## Ca₆N₂Si in C2/m
r2SCAN+rVV10 results
nearest neighbours (Ca–N): 2.37 Å
nearest neighbours (Ca–Si): 2.92 Å

## BiF₇Fr₃ in Cm
r2SCAN results
nearest neighbours (Bi–F): 2.17 Å
nearest neighbours (Fr–F): 2.96 Å

## TiF₂ (titanium difluoride) in Pc
r2SCAN+U+rVV10 results
nearest neighbours (Ti–F): 2.09 Å

## Ba₁₀Bi₃Sb₃ in P6̄2m
r2SCAN+rVV10 results
nearest neighbours (Ba–Bi): 3.48 Å
nearest neighbours (Ba–Sb): 3.48 Å

## AgF₆Fr₂Yb in Fm3̄m
r2SCAN results
nearest neighbours (Yb–F): 2.15 Å
nearest neighbours (Ag–F): 2.47 Å
nearest neighbours (Fr–F): 3.27 Å

## Cl₆CrCs₂Sn in I4/mmm
r2SCAN+U+rVV10 results
nearest neighbours (Cr–Cl): 2.42 Å
nearest neighbours (Sn–Cl): 2.75 Å
nearest neighbours (Cs–Cl): 3.68 Å

## C₅Cl₃N₂S₃ in P2₁/c
r2SCAN+rVV10 results
nearest neighbours (C–N): 1.30 Å
nearest neighbours (C–C): 1.40 Å
nearest neighbours (N–S): 1.64 Å
nearest neighbours (C–Cl): 1.71 Å
nearest neighbours (C–S): 1.74 Å

## Ba2GdPuO6 in Fm-3m
r2SCAN results
nearest neighbours (Pu–O): 2.13 Å
nearest neighbours (Gd–O): 2.25 Å
nearest neighbours (Ba–O): 3.10 Å